Computed values

| Compound | Functional | Remark | Adatom adsorption energy E_ads (gas-phase atom as zero, negative if bound) [eV] |
|---|---|---|---|
| a single Ir adatom on one layer of pseudomorphic Ir on Cu(111) | DFT-PBEsol | the same calculation in r2SCAN+rVV10 missed its lab check on metal adatoms; the adatom is partly embedded, or the surface buckles under it; the added element's arrangement is assumed | -6.322 |
| single Cu adatom on Ta(110) with Au in a quarter of its top layer | DFT-PBEsol | the same calculation in r2SCAN+rVV10 missed its lab check on metal adatoms; the added element's arrangement is assumed | -3.736 |
| a single Ru adatom on Ru(0001) with Co in a quarter of its top layer | r2SCAN+rVV10 | this method missed its lab check on metal adatoms; the added element's arrangement is assumed | -5.407 |
| isolated molybdenum adatom on the (0001) surface of cobalt subjected to 1.5% tensile biaxial strain | RPBE | the same calculation in r2SCAN+rVV10 missed its lab check on metal adatoms; functionals disagree on its spin | -3.447 |
| single W adatom on the W_0.75Ru_0.25 surface alloy on W(110) (alloyed in the top layer only) | r2SCAN+rVV10 | this method missed its lab check on metal adatoms; the added element's arrangement is assumed | -6.852 |
| single Ni adatom on monolayer MoS2 | DFT-PBEsol | the same calculation in r2SCAN+rVV10 missed its lab check on metal adatoms | -4.042 |
| single Cu adatom on Mo(110) with Zn in a quarter of its top layer | RPBE | the same calculation in r2SCAN+rVV10 missed its lab check on metal adatoms; the added element's arrangement is assumed | -2.861 |
| individual Ru atom on the (100) surface of Ir | RPBE | the same calculation in r2SCAN+rVV10 missed its lab check on metal adatoms | -5.332 |
| a single Rh adatom on Rh(111) | DFT-PBEsol | the same calculation in r2SCAN+rVV10 missed its lab check on metal adatoms; functionals disagree on its spin | -4.954 |